1. tungstia in Pm-3m, no. 221: r2SCAN SOC-corrected cohesive energy 6.28 eV/atom [experiment: WO3 (P21/c): cohesive energy = 2439.8 kJ/mol (enthalpy of atomisation at 298.15 K)]
2. M-LiTa3O8: r2SCAN SOC-corrected cohesive energy 6.94 eV/atom
3. ZnPtF6 (zinc platinum fluoride) in R-3, no. 148: r2SCAN SOC-corrected cohesive energy 3.46 eV/atom
4. beta-trilithium tantalate: r2SCAN SOC-corrected cohesive energy 5.66 eV/atom
5. calcium wolframate in I41/a, no. 88: r2SCAN SOC-corrected cohesive energy 6.37 eV/atom